hexagonal CaCu2Al [P63/mmc], neutral copper vacancy defect, 32-atom cell, chemical potentials of the pure elements by mBEEF (remark: doubtful: it includes the strain energy of another functional's geometry) → formation energy 1.07 eV